DFT results

orthorhombic Ba₅Ir₂O₁₀ [C222₁] / r2SCAN / barium 5p occupation number per atom 5.9 / Ba 5p-band center vs. VBM (occupied states) -11.84 eV / iridium 5d occupation number per atom 6.4 / Ir 5d-band center vs. VBM (occupied states) -4.58 eV / oxygen 2p occupation number per atom 5.1 / O 2p-band center vs. VBM (occupied states) -3.10 eV
orthorhombic La₃N₄Ti [Pmn2₁] / r2SCAN / nitrogen 2p occupation number per atom 4.0 / EF-referenced center of mass of the occupied N 2p partial DOS -3.60 eV
orthorhombic Cu₂F₃ [Imm2] / r²SCAN+U / copper 3d occupation number per atom 9.5 / EF-referenced center of mass of the occupied Cu 3d partial DOS -2.98 eV / fluorine 2p occupation number per atom 5.7 / EF-referenced center of mass of the occupied F 2p partial DOS -5.99 eV
orthorhombic In₂La₅Si₂ [Cmce] / r2SCAN / indium 5p occupation number per atom 2.0 / EF-referenced center of mass of the occupied In 5p partial DOS -1.10 eV / silicon 3p occupation number per atom 2.9 / EF-referenced center of mass of the occupied Si 3p partial DOS -2.02 eV
La6P5 [C2/m] / r²SCAN+rVV10 / lanthanum 5d occupation number per atom 2.0 / lanthanum 4f occupation number per atom 0.1 / EF-referenced center of mass of the occupied La 4f partial DOS -2.09 eV / phosphorus 3p occupation number per atom 3.8 / EF-referenced center of mass of the occupied P 3p partial DOS -2.41 eV
tetragonal As₂CrCuSr [I-4m2] / r2SCAN / arsenic 4p occupation number per atom 4.3 / EF-referenced center of mass of the occupied As 4p partial DOS -3.25 eV
rhombohedral Al₂Mg₂Pt₃ [R-3m] / r2SCAN / platinum 5d occupation number per atom 9.2 / EF-referenced center of mass of the occupied Pt 5d partial DOS -3.82 eV / aluminum 3p occupation number per atom 2.4 / EF-referenced center of mass of the occupied Al 3p partial DOS -4.03 eV
rhombohedral La₃O₃Se [R-3] / r2SCAN / lanthanum 5d occupation number per atom 1.3 / La 5d-band center vs. VBM (occupied states) -4.70 eV / lanthanum 4f occupation number per atom 0.2 / La 4f-band center vs. VBM (occupied states) -4.26 eV / oxygen 2p occupation number per atom 4.7 / O 2p-band center vs. VBM (occupied states) -5.01 eV
RbSrHgBi [F-43m] / r²SCAN+rVV10 / rubidium 4p occupation number per atom 6.0 / Rb 4p-band center vs. VBM (occupied states) -11.57 eV / mercury 5d occupation number per atom 10 / Hg 5d-band center vs. VBM (occupied states) -7.05 eV / bismuth 6s occupation number per atom 1.8 / Bi 6s-band center vs. VBM (occupied states) -9.44 eV
α-Sm / r2SCAN / samarium 5d occupation number per atom 2.2 / EF-referenced center of mass of the occupied Sm 5d partial DOS -1.01 eV
hexagonal Fe₆Ge₂P [P-62m] / r2SCAN / phosphorus 3p occupation number per atom 3.7 / EF-referenced center of mass of the occupied P 3p partial DOS -6.40 eV
trigonal AsCdO₆Sb [P-31c] / r2SCAN / cadmium 4d occupation number per atom 9.9 / Cd 4d-band center vs. VBM (occupied states) -5.56 eV / antimony 5s occupation number per atom 0.7 / Sb 5s-band center vs. VBM (occupied states) -7.77 eV / antimony 5p occupation number per atom 1.1 / Sb 5p-band center vs. VBM (occupied states) -4.29 eV
monoclinic Cl₃HLa₂ [C2/m] / r²SCAN+rVV10 / chlorine 3p occupation number per atom 5.3 / Cl 3p-band center vs. VBM (occupied states) -5.83 eV
orthorhombic Ga₅Rh₃Sr₂ [Ibam] / r2SCAN / rhodium 4d occupation number per atom 8.5 / EF-referenced center of mass of the occupied Rh 4d partial DOS -2.23 eV / gallium 4s occupation number per atom 1.2 / EF-referenced center of mass of the occupied Ga 4s partial DOS -6.30 eV / gallium 4p occupation number per atom 2.2 / EF-referenced center of mass of the occupied Ga 4p partial DOS -2.71 eV
tetragonal In₃Rh₄Sc [I4/mmm] / r2SCAN / scandium 3d occupation number per atom 1.7 / EF-referenced center of mass of the occupied Sc 3d partial DOS -2.89 eV / rhodium 4d occupation number per atom 8.5 / EF-referenced center of mass of the occupied Rh 4d partial DOS -2.72 eV / indium 5s occupation number per atom 1.0 / EF-referenced center of mass of the occupied In 5s partial DOS -6.99 eV
trigonal C₂NZr₆ [P-31m] / r2SCAN / zirconium 4d occupation number per atom 2.8 / EF-referenced center of mass of the occupied Zr 4d partial DOS -2.05 eV / carbon 2p occupation number per atom 3.3 / EF-referenced center of mass of the occupied C 2p partial DOS -3.26 eV / nitrogen 2p occupation number per atom 4.1 / EF-referenced center of mass of the occupied N 2p partial DOS -4.77 eV
monoclinic AsHg₃O₅ [P2₁/c] / r2SCAN / mercury 5d occupation number per atom 9.8 / Hg 5d-band center vs. VBM (occupied states) -5.11 eV / arsenic 4s occupation number per atom 0.5 / As 4s-band center vs. VBM (occupied states) -8.81 eV / arsenic 4p occupation number per atom 1.2 / As 4p-band center vs. VBM (occupied states) -4.90 eV
tetragonal ordered Au₃In₀.₇₅Ga₀.₂₅ [P4/mmm] / r2SCAN / gold 5d occupation number per atom 9.7 / EF-referenced center of mass of the occupied Au 5d partial DOS -4.75 eV / indium 5s occupation number per atom 1.3 / EF-referenced center of mass of the occupied In 5s partial DOS -6.29 eV / indium 5p occupation number per atom 2.4 / EF-referenced center of mass of the occupied In 5p partial DOS -4.31 eV
monoclinic FrInTl₂ [P2₁/m] / r2SCAN / indium 5p occupation number per atom 1.8 / EF-referenced center of mass of the occupied In 5p partial DOS -2.86 eV
tetragonal La₂NSnSr [P4/mmm] / r²SCAN+rVV10 / tin 5p occupation number per atom 3.4 / EF-referenced center of mass of the occupied Sn 5p partial DOS -1.92 eV / nitrogen 2p occupation number per atom 4.1 / EF-referenced center of mass of the occupied N 2p partial DOS -3.08 eV
monoclinic AuBaSn₂ [C2/c] / r2SCAN / barium 5p occupation number per atom 6.0 / EF-referenced center of mass of the occupied Ba 5p partial DOS -13.85 eV / gold 5d occupation number per atom 9.7 / EF-referenced center of mass of the occupied Au 5d partial DOS -4.75 eV / tin 5s occupation number per atom 1.6 / EF-referenced center of mass of the occupied Sn 5s partial DOS -7.19 eV
monoclinic N₄ScTi₂Zr [P2/m] / r2SCAN / scandium 3d occupation number per atom 1.6 / EF-referenced center of mass of the occupied Sc 3d partial DOS -4.25 eV / zirconium 4d occupation number per atom 2.4 / EF-referenced center of mass of the occupied Zr 4d partial DOS -4.59 eV / titanium 3d occupation number per atom 2.4 / EF-referenced center of mass of the occupied Ti 3d partial DOS -3.82 eV
rhombohedral CuFe₃Sb₁₂ [R-3] / r2SCAN / antimony 5p occupation number per atom 3.3 / EF-referenced center of mass of the occupied Sb 5p partial DOS -3.00 eV
RbEuPSe4 [P21/m] / r²SCAN+rVV10 / rubidium 4p occupation number per atom 6.0 / Rb 4p-band center vs. VBM (occupied states) -12.24 eV / europium 5d occupation number per atom 1.4 / europium 4f occupation number per atom 6.9 / Eu 4f-band center vs. VBM (occupied states) -0.07 eV / phosphorus 3p occupation number per atom 2.9
tetragonal Au₂Sc₂Zn [P4/mbm] / r2SCAN / scandium 3d occupation number per atom 2.0 / EF-referenced center of mass of the occupied Sc 3d partial DOS -2.26 eV / gold 5d occupation number per atom 9.6 / EF-referenced center of mass of the occupied Au 5d partial DOS -5.37 eV / zinc 3d occupation number per atom 10 / EF-referenced center of mass of the occupied Zn 3d partial DOS -7.19 eV
orthorhombic GaGeI₃ [Cmcm] / r²SCAN+rVV10 / iodine 5p occupation number per atom 5.1 / I 5p-band center vs. VBM (occupied states) -2.14 eV
monoclinic MnSe₆Tl₂U₂ [C2/m] / r²SCAN+rVV10 / uranium 5f occupation number per atom 2.9 / EF-referenced center of mass of the occupied U 5f partial DOS -1.02 eV / selenium 4p occupation number per atom 4.5 / EF-referenced center of mass of the occupied Se 4p partial DOS -2.94 eV
tetragonal Ga₃La₂MgPd₄ [P-4m2] / r2SCAN / lanthanum 5d occupation number per atom 2.0 / EF-referenced center of mass of the occupied La 5d partial DOS -2.36 eV / lanthanum 4f occupation number per atom 0.2 / EF-referenced center of mass of the occupied La 4f partial DOS -1.89 eV / palladium 4d occupation number per atom 9.3 / EF-referenced center of mass of the occupied Pd 4d partial DOS -3.43 eV
hexagonal B₂CeIr₃ [P6/mmm] / r2SCAN / cerium 5d occupation number per atom 2.3 / EF-referenced center of mass of the occupied Ce 5d partial DOS -3.26 eV / cerium 4f occupation number per atom 1.1 / EF-referenced center of mass of the occupied Ce 4f partial DOS -0.89 eV / iridium 5d occupation number per atom 7.8 / EF-referenced center of mass of the occupied Ir 5d partial DOS -3.90 eV
trigonal Ce₂HN₂ [P-3m1] / r2SCAN / hydrogen 1s occupation number per atom 1.2 / EF-referenced center of mass of the occupied H 1s partial DOS -4.05 eV
LiSrLa3MnO8 [Amm2] / r²SCAN+U / oxygen 2p occupation number per atom 4.9 / O 2p-band center vs. VBM (occupied states) -1.91 eV
hexagonal Ga₁₂La₂Pt₇ [P-6] / r2SCAN / gallium 4s occupation number per atom 1.1 / EF-referenced center of mass of the occupied Ga 4s partial DOS -7.05 eV / gallium 4p occupation number per atom 2.1 / EF-referenced center of mass of the occupied Ga 4p partial DOS -4.18 eV